Simulation summary

At the r2SCAN level, wolframite indium niobate shows a ρ_calc of 6.22 g/cm³, an E_compound − E_competing phases of -54 meV atom⁻¹ and an energy of cohesion of 5.88 eV per atom.
At the r2SCAN+rVV10 level, sodium scandium tin oxide (NaScSnO4) (Pmc2_1) shows a ρ_calc of 5.05 g/cm³, an E_compound − E_competing phases of 6 meV atom⁻¹ and an energy of cohesion of 5.53 eV per atom.
At the r2SCAN level, lanthanum gallium hafnium oxide (La7Ga16HfO36) (P1) shows a ρ_calc of 6.11 g/cm³, an E_compound − E_competing phases of 80 meV atom⁻¹ and an energy of cohesion of 5.62 eV per atom.
According to r2SCAN, sodium orthotitanate (Cmcm) has a ρ_calc of 2.70 g/cm³, an E_compound − E_competing phases of 49 meV atom⁻¹ and an energy of cohesion of 4.53 eV per atom.